compound	case	theory	remark	result
the gas-phase reaction AlH3(NHMe2) → AlH3 + HNMe2	-	ωB97M-V//PBE0-D3(BJ)	this method missed its lab check	bond dissociation enthalpy at 298 K 134.3 kJ/mol; Gibbs energy of reaction at 298 K and 1 bar 91 kJ/mol; Gibbs energy of reaction at 500 K and 1 bar 62 kJ/mol; Gibbs energy of reaction at 700 K and 1 bar 33 kJ/mol
surface step H$_{2}$* + F* → HF* + H* on an Ir(111) slab carrying 7.8 preadsorbed F atoms per nm²	supercell area of 1.03 nm²	rev-vdW-DF2	this method missed its lab check on clean surfaces' barriers; it binds differently on the clean surface; the clean surface's value is doubtful	energy of the transition state less that on the clean surface, both relative to the gas -0.43 eV
the aqueous oxidation of the Ge-Si bond of GeH-Si at a corner of a ten-atom cage cut from silicon and capped with H, as on a (111) face, with Si elsewhere (a cluster model of SiGe) by peracetic acid	3 further explicit waters, etchant at 1 mol/L, an alternative to the lowest path found, one-step oxidation	ωB97M-V/SMD//B3LYP-D4	this method missed its lab check; ωB97M-V's barriers for Ge and SiGe are far above those from measured etch rates	Gibbs energy barrier at 25 °C (largest rise from the reactants or any minimum reached first) 116.5 kJ/mol
otherwise H-terminated Si(001)-(2×1)	reaction Si2H5* + H* → SiH2* + SiH4(g) (elimination from an adsorbed fragment; the group's SiH3 leaves with the other site's H, and its Si atom bonds to that site) at the two atoms of one dimer (Si-Si2H5 and Si-H), 2.36 nm² supercell	RPBE//r2SCAN+rVV10	not checked against measurements	activation barrier 2.55 eV; reverse barrier (from the adsorbed products) 1.31 eV